1. AgPtZr₄ (P4/mmm), neutral Pt on the Ag site (Pt_{Ag}), 24-atom host supercell: WC density of states within about 0.4 eV of the Fermi level 0.693 states/eV per atom
2. Sc3Pd2Ni (P4/mmm), Au substituting for Pd, 1 in 8: HSE density of states within about 0.4 eV of the Fermi level 0.518 states/eV per atom
3. AgCo₄Ta (F-43m), neutral Ag vacancy (V_{Ag}), 24-atom host supercell: N12 density of states within about 0.4 eV of the Fermi level 1.389 states/eV per atom, spin polarisation near the Fermi level -44.89 %, net spin moment of the cell 12.75 μB, largest spin moment on one atom 0.939 μB
4. PbSn₂Nb₃Zr₃ (P-62m): HSE03+SOC density of states within about 0.4 eV of the Fermi level 0.819 states/eV per atom
5. NiIr₃Fe₄ (C2/m), Co-for-Ir substitution (Co_{Ir}) (next to 8 Fe and 4 Ni), 1 out of 12: GGA-PBEsol (remark: not the ground state) density of states within about 0.4 eV of the Fermi level 1.247 states/eV per atom, spin polarisation near the Fermi level 9.84 %, net spin moment of the cell 37.03 μB, largest spin moment on one atom 2.221 μB
6. Ir₂Ti (C2/m): HSE03 density of states within about 0.4 eV of the Fermi level 0.421 states/eV per atom
7. Co₆LiGe₆ (P-31m), Sb-for-Ge substitution (Sb_{Ge}) (site 3 of 3), 1 out of 18: r²SCAN density of states within about 0.4 eV of the Fermi level 0.616 states/eV per atom
8. Ge15C (P1), neutral F interstitial, 32-atom cell: DFT-LDA density of states within about 0.4 eV of the Fermi level 0.146 states/eV per atom
9. In₃Te₄ (R-3m), Pd-for-In substitution (Pd_{In}) (site 1 of 2), 1 out of 12: HISS density of states within about 0.4 eV of the Fermi level 0.223 states/eV per atom
10. NiCu₅Pt₄Ir₄ (P1): HISS density of states within about 0.4 eV of the Fermi level 0.565 states/eV per atom
11. Mo₂LaSi₂C (P4/mmm), N-for-C substitution (N_{C}), 12.5% N substitution: GGA-PBEsol density of states within about 0.4 eV of the Fermi level 0.520 states/eV per atom
12. WTaS₂Se₂ (R3m), neutral S vacancy (V_{S}) (next to 3 W), 24-atom host supercell: BEEF-vdW density of states within about 0.4 eV of the Fermi level 0.406 states/eV per atom
13. Ga₇Au₂Ca₃ (C2/m): r2SCAN+rVV10 density of states within about 0.4 eV of the Fermi level 0.333 states/eV per atom
14. LaCa₂N₂ (C2/m): rVV10 density of states within about 0.4 eV of the Fermi level 0.212 states/eV per atom
15. Mn2Fe3Ni7 (F222), Pt substituting for Ni (site 3 of 5), 4.76% Pt: GGA-PBEsol density of states within about 0.4 eV of the Fermi level 1.153 states/eV per atom, spin polarisation near the Fermi level -14.80 %, net spin moment of the cell 54.55 μB, largest spin moment on one atom 2.939 μB
16. Ti₅Nb₃C₈ (R3m), B-for-C substitution (B_{C}) (site 2 of 8), 12.5% B substitution: MVS density of states within about 0.4 eV of the Fermi level 0.234 states/eV per atom
17. ZnRu₆Ti₅ (C2/m), Hf-for-Ti substitution (Hf_{Ti}) (site 2 of 3), 1 out of 10: optB86b-vdW density of states within about 0.4 eV of the Fermi level 0.505 states/eV per atom
18. V₂PdS₂Se₄ (C2/m), neutral Se vacancy (Vac_{Se}) (3-fold site), 27-atom host supercell: vdW-DF-cx density of states within about 0.4 eV of the Fermi level 0.428 states/eV per atom, spin polarisation near the Fermi level 9.39 %, net spin moment of the cell 1.448 μB, largest spin moment on one atom 0.569 μB
19. TiSi₂ (P3₂12), Ag-for-Ti substitution (Ag_{Ti}), 1 out of 9: r²SCAN density of states within about 0.4 eV of the Fermi level 0.350 states/eV per atom
20. W₂VCN₂ (P3m1), neutral interstitial O (Oᵢ), 24-atom host supercell: vdW-DF3-opt1 density of states within about 0.4 eV of the Fermi level 0.366 states/eV per atom
21. Y₂PTe (R3m), La-for-Y substitution (La_{Y}) (3-fold site), 1 out of 14: DFT-LDA density of states within about 0.4 eV of the Fermi level 0.437 states/eV per atom
22. CuFeNb₃ (Fmmm): GAM density of states within about 0.4 eV of the Fermi level 1.132 states/eV per atom
23. TaCs₂Br₆ (Fm-3m): HSE density of states within about 0.4 eV of the Fermi level 0.767 states/eV per atom
24. Sn₄AuCu₃Sr₂ (P1): WC density of states within about 0.4 eV of the Fermi level 0.385 states/eV per atom
25. VMo₃Se₃Te₅ (P3m1), neutral Se vacancy (Vac_{Se}) (site 1 of 3), 36-atom host supercell: rVV10 density of states within about 0.4 eV of the Fermi level 0.214 states/eV per atom, spin polarisation near the Fermi level 28.38 %, net spin moment of the cell 4.634 μB, largest spin moment on one atom 1.534 μB
26. Ba₂Ir₂BSn₂ (C2/m): OFR2 density of states within about 0.4 eV of the Fermi level 0.416 states/eV per atom
27. CsEuF3 (Pm-3m), Ca substituting for Eu, 1 in 8: HSE density of states within about 0.4 eV of the Fermi level 0.001 states/eV per atom, net spin moment of the cell 49 μB, largest spin moment on one atom 6.830 μB
28. Zr₂MgN (R3m), neutral interstitial O (Oᵢ), 28-atom host supercell: r2SCAN+rVV10 density of states within about 0.4 eV of the Fermi level 0.532 states/eV per atom
29. Au2Ag (I41/amd), neutral Ag interstitial, 24-atom cell: HSE density of states within about 0.4 eV of the Fermi level 0.234 states/eV per atom
30. Pd₅YMg₂ (I4/mmm), Cd-for-Mg substitution (Cd_{Mg}), 1 out of 8: HSE density of states within about 0.4 eV of the Fermi level 0.270 states/eV per atom
31. Ga₅Rh₂ (P-1), neutral interstitial B (Bᵢ), 28-atom host supercell: HSE density of states within about 0.4 eV of the Fermi level 0.207 states/eV per atom
32. Pd5In (R32), Ag substituting for Pd (next to 2 In and 10 Pd), 1 in 20: r2SCAN+rVV10 (remark: doubtful) density of states within about 0.4 eV of the Fermi level 0.738 states/eV per atom